Formula	Case	Method	Remark	Result
one iridium atom incorporated in delta-phase Ni₂Si at the silicon lattice site 3.1 Å below the (100) surface terminated by nickel	unit cell with b < a < c	RPBE on rescaled rev-vdW-DF2 geometries	the same calculation in rev-vdW-DF2 missed its lab check on pure metals; the clean slab may be magnetic; a whole plane shifted sideways, so it may depend on the slab's size	formation energy of substitutional Ir on the Si site (referenced to the elemental solids) 2.41 eV
Rh_Al in CoAl(110) (top surface layer, Al/Co-terminated)	-	BEEF-vdW on rescaled rev-vdW-DF2 geometries	the same calculation in rev-vdW-DF2 missed its lab check on pure metals	formation energy of substitutional Rh on the Al site (referenced to the elemental solids) 1.57 eV; segregation energy ΔE_seg referenced to a like site 4.1 Å beneath the surface (negative values favour this site) -0.61 eV
Ga on Ti's site in amorphous Ti42Si8N50	mean over sites	DFT (r2SCAN)	not checked against measurements; a learned potential made the glass	E_sub with μ_Ga and μ_Ti set to the bulk elements 2.82 eV
Zr substituting for one Ru atom at a depth of 2.1 Å in Al/Ru-terminated RuAl(110)	-	r2SCAN+rVV10 on rescaled rev-vdW-DF2 geometries	the same calculation in rev-vdW-DF2 missed its lab check on pure metals; the slab may have a lower magnetic state	formation energy of substitutional Zr on the Ru site (referenced to the elemental solids) -0.56 eV; segregation energy ΔE_seg referenced to a like site 4.2 Å beneath the surface (negative values favour this site) -0.89 eV
substitutional Rh at the Si site 5.0 Å below the Si/Ti-terminated TiSi(210) surface	a > c > b	RPBE on rescaled rev-vdW-DF2 geometries	the same calculation in rev-vdW-DF2 missed its lab check on pure metals	formation energy of substitutional Rh on the Si site (referenced to the elemental solids) 0.85 eV
substitutional H at the Ru site 4.2 Å below the Ru/Si-terminated (110) surface of CsCl-type RuSi	H relaxed to one side of the vacancy, including the energy of vacancy formation	BEEF-vdW on rescaled rev-vdW-DF2 geometries	the same calculation in rev-vdW-DF2 missed its lab check on pure metals	E_f(H_Ru) with μ_H = ½ E(H₂, g) and μ_Ru from bulk Ru 3.13 eV
substitutional Zr replacing one Si atom in the outermost plane of the Si-terminated MnP-type RhSi(011) surface	unit cell with b < a < c	RPBE on rescaled rev-vdW-DF2 geometries	the same calculation in rev-vdW-DF2 missed its lab check on pure metals	formation energy of substitutional Zr on the Si site (referenced to the elemental solids) 0.41 eV
single H_Si defect 2.5 Å beneath the Si-terminated t-MoSi₂(112) surface	H relaxed to one side of the vacancy, including the energy of vacancy formation	rev-vdW-DF2	this method missed its lab check on pure metals; metastable, as a structure with a displaced host atom lies lower	E_f(H_Si) with μ_H = ½ E(H₂, g) and μ_Si from bulk Si 1.69 eV; segregation energy ΔE_seg referenced to a like site 4.4 Å beneath the surface (negative values favour this site) -0.68 eV
Zr substituting for one Si atom at a depth of 3.3 Å in Ni/Si-terminated NiSi(010)	unit cell with b < a < c	RPBE on rescaled rev-vdW-DF2 geometries	the same calculation in rev-vdW-DF2 missed its lab check on pure metals; metastable, as a structure with a displaced host atom lies lower	formation energy of substitutional Zr on the Si site (referenced to the elemental solids) 0.39 eV; segregation energy ΔE_seg referenced to a like site 5.0 Å beneath the surface (negative values favour this site) -0.52 eV
single antimony atom substituted into the molybdenum lattice 1.4 Å beneath the (100) face	-	BEEF-vdW on rescaled rev-vdW-DF2 geometries	the same calculation in rev-vdW-DF2 missed its lab check on pure metals	formation energy of substitutional Sb at the Mo site relative to SbH₃(g) − 3/2 H₂(g) and Mo(s) -0.67 eV; segregation energy ΔE_seg referenced to a like site 4.6 Å beneath the surface (negative values favour this site) -0.45 eV
W(100) with one top-layer W atom replaced by Al	-	BEEF-vdW on rescaled rev-vdW-DF2 geometries	the same calculation in rev-vdW-DF2 missed its lab check on pure metals	formation energy of substitutional Al on the W site (referenced to the elemental solids) -1.38 eV; segregation energy ΔE_seg referenced to a like site 4.6 Å beneath the surface (negative values favour this site) -1.86 eV
substitutional In on the Ti site in amorphous Ti₄₂Si₈N₅₀	average over sites	DFT (r2SCAN)	not checked against measurements; a learned potential made the glass	E_sub with μ_In and μ_Ti set to the bulk elements 3.82 eV
substitutional Au on the Cu site in amorphous Cu₅₀Zr₅₀	average over sites	RPBE on r2SCAN geometries	not checked against measurements; a learned potential made the glass	E_sub with μ_Au and μ_Cu set to the bulk elements -0.63 eV
Mg in place of one Ni atom 3.4 Å below the ferromagnetic Ni(100) surface	-	r2SCAN+rVV10 on rescaled rev-vdW-DF2 geometries	the same calculation in rev-vdW-DF2 missed its lab check on pure metals	Mg-for-Ni substitutional energy E_subst (reference states: pure solid Mg, pure ferromagnetic solid Ni) 0.07 eV; segregation energy ΔE_seg referenced to a like site 5.2 Å beneath the surface (negative values favour this site) 0.01 eV
Nb in place of one Ti atom 4.5 Å below the Ti(0001) surface	-	r2SCAN+rVV10 on rescaled rev-vdW-DF2 geometries	the same calculation in rev-vdW-DF2 missed its lab check on pure metals; magnetic, but relaxed without spin	formation energy of substitutional Nb on the Ti site (referenced to the elemental solids) 0.34 eV
substitutional K on the Ti site in amorphous Ru₅₀Ti₅₀	average over sites	PBEsol on r2SCAN geometries	not checked against measurements; a learned potential made the glass; only 1 site gave a value	E_sub with μ_K and μ_Ti set to the bulk elements 5.43 eV
substitutional Re on the Ru site in amorphous Ru₈₀P₂₀	average over sites	RPBE on r2SCAN geometries	not checked against measurements; a learned potential made the glass	E_sub with μ_Re and μ_Ru set to the bulk elements -0.11 eV
substitutional Ta on the Ni site in amorphous Ni₅₅W₄₅	average over sites	DFT (r2SCAN)	not checked against measurements; a learned potential made the glass	E_sub with μ_Ta and μ_Ni set to the bulk elements 0.29 eV
Nb in place of one Rh atom 4.3 Å below the Al/Rh-terminated RhAl(110) surface	-	r2SCAN+rVV10 on rescaled rev-vdW-DF2 geometries	the same calculation in rev-vdW-DF2 missed its lab check on pure metals	formation energy of substitutional Nb on the Rh site (referenced to the elemental solids) 3.48 eV
Si-terminated (021) surface of C49-TiSi₂ containing one Ru-on-Ti point defect at a depth of 1.0 Å	lattice constants in the order a < c < b	RPBE on rescaled rev-vdW-DF2 geometries	the same calculation in rev-vdW-DF2 missed its lab check on pure metals; the real surface would probably be partly covered by its own adatoms	formation energy of substitutional Ru on the Ti site (referenced to the elemental solids) 0.35 eV; segregation energy ΔE_seg referenced to a like site 4.5 Å beneath the surface (negative values favour this site) -1.28 eV
single scandium atom substituted into the platinum lattice 4.6 Å beneath the (111) face	-	r2SCAN+rVV10 on rescaled rev-vdW-DF2 geometries	the same calculation in rev-vdW-DF2 missed its lab check on pure metals	formation energy of substitutional Sc on the Pt site (referenced to the elemental solids) -4.55 eV
substitutional Hf on the Ti site in amorphous TiB₂	average over sites	DFT (r2SCAN)	not checked against measurements; a learned potential made the glass	E_sub with μ_Hf and μ_Ti set to the bulk elements 0.39 eV
Sc in place of one Ir atom 1.8 Å below the Ir(100) surface	-	r2SCAN+rVV10 on rescaled rev-vdW-DF2 geometries	the same calculation in rev-vdW-DF2 missed its lab check on pure metals; the real surface reconstructs, unlike this one	formation energy of substitutional Sc on the Ir site (referenced to the elemental solids) -2.43 eV; segregation energy ΔE_seg referenced to a like site 3.8 Å beneath the surface (negative values favour this site) -0.35 eV
Zr in place of one Ti atom 4.2 Å below the TiN(100) surface	-	RPBE on rescaled rev-vdW-DF2 geometries	the same calculation in rev-vdW-DF2 missed its lab check on pure metals	formation energy of substitutional Zr on the Ti site (referenced to the elemental solids) 0.44 eV